At the r²SCAN+rVV10 level, AgHg₄SbTe₃ in No. 215 shows a calculated energy band gap of 0.0 eV.
At the r2SCAN level, Al₈TaNb₇O₃₂ in No. 3 shows a calculated energy band gap of 3.2 eV.
According to r2SCAN, K2Cd4MnO4(ClO4)(OH)8 in P-1 has a density of 3.56 g/cm3, a formation energy ΔEcp relative to the most competing phases of 38 meV per atom and a cohesive energy (E_coh) of 3.46 eV/atom.
According to r2SCAN, Ba2CoAs2 in Ibam has a bulk modulus B0 of 40 GPa.
At the r2SCAN level, Zn₂TiMoN₄ in No. 156 shows a cell volume per atom of 11 Å³/atom.
At the PBEsol level, TiFe₃C in No. 221 shows a G-modulus of 179 GPa and a Young's modulus of elasticity of 443 GPa.
According to r²SCAN+rVV10, Tl₂Cd₃Te₄ in No. 72 has a magnetization M of 0.0 μB/atom.
According to HSE06+D3, TiW2O7 in I-4m2 has an E_form of -2.2 eV/atom.